Calculated properties

- CaMgSi2O6 (amorphous), reaction Ca-O + H2O → Ca-OH + H-O of one molecule with one Ca-O bond, at one 2.45 Å bond picked for a low transition state and for a low product, with the attacked Ca bonded to 5 O, and the leaving O to 1 Si, 1 Mg and 1 Ca at angles of 98° and 137° to the bond, at the transition state: r2SCAN+rVV10 (remark: a learned potential made the glass; other bonds change too) distance from the attacked Ca to the leaving O 3.16 Å, distance from the attacked Ca to the molecule's O 2.25 Å, distance from the molecule's O to the transferred H 1.37 Å, distance from the leaving O to the transferred H 1.06 Å